DFT results

| Crystal | Symmetry | Theory | Electron effective mass m* [mₑ] |
|---|---|---|---|
| CaAl2Se4 | #97 | r2SCAN | 0.41 |
| AgZn2AlSe4 | I-42m | PBEsol | 0.10 |